{"compound": "Ca1 Cu4 In1", "space_group": "No. 216", "method": "DFT (r2SCAN)", "√⟨v_F²⟩ [10⁵ m/s]": 5.86, "a-axis plasma energy ħω_p [eV]": 5.19, "ħω_p,b [eV]": 5.19, "plasma energy along the c direction [eV]": 5.19}
{"compound": "TiTaTc2", "space_group": "Fm-3m", "method": "DFT (r2SCAN)", "crystallographic density Dx [g/cm^3]": 11.47, "energy relative to competing phases [meV per atom]": -15, "atomisation energy per atom [eV atom⁻¹]": 6.88, "total density of states (TDOS) at EF [per eV per atom]": 0.74}
{"compound": "Hf1 O5 Te1", "space_group": "No. 15", "method": "r²SCAN+rVV10", "G [GPa]": 113, "Young's modulus [GPa]": 289}
{"compound": "As4 Cd1 Pb2 Zn1", "space_group": "No. 82", "method": "HSE06+D3", "formation energy [eV atom⁻¹]": 0.0}